DFT results

## Ru [P63/mmc], Al-Cl pair (Al on Ru's site and Cl off-centre on a vacant Ru site), 96-site supercell, 3.15 Å apart, on lattice sites 2.65 Å apart, sharing no host neighbours, Cl beside 4 Ru
PBEsol on rescaled r2SCAN geometries results
remark: the same calculation in r2SCAN missed its lab check on indium's pairs in Cu and Ag; may include binding to the vacancy beside Cl; the interaction reaches far, so further shells and periodic images may matter
binding energy (positive if they attract): 0.248 eV

## Mo [Im-3m], W-N pair (W on Mo's site and interstitial N), 108-site supercell, 3.93 Å apart, sharing 1 host neighbour, N beside 6 Mo
PBEsol on rescaled r2SCAN geometries results
remark: not checked against measurements
binding energy (positive if they attract): -0.030 eV